Computed values

The reaction Ru(C6H6)(chd·H)* + H2 → Ru(chd·H)(H2)* + C6H6 (with further changes of bonds) on methylated amorphous SiO2 (a model of SiOCH), with 2.8 Si-CH3 and 1.4 OH per nm², carrying the product of O-H* + Ru(C6H6)(chd) → O-Ru(C6H6)(chd·H)* (1.45 nm² periodic slab, gas held at 10 Pa) was studied in transition-state theory on r2SCAN+rVV10 (remark: not checked against measurements; one patch of a glass that a learned potential made; other bonds change too; the slab may have a lower form), where its Arrhenius activation energy of desorption of the gaseous product (250 °C) equals 0.43 eV, its log10 of the prefactor of desorption of the gaseous product in s⁻¹ (250 °C) equals 15.8 and its log10 of the rate constant of desorption of the gaseous product in s⁻¹ (250 °C) equals 11.7.